{"compound": "NbCr2C2", "space_group": "R-3m, #166", "system": "uniaxial strain ε = -0.75% along [1-100]", "method": "SevenNet-l3i5 (machine-learned potential)", "lowest zone-center optical phonon frequency (negative if imaginary) [1/cm]": 143.5}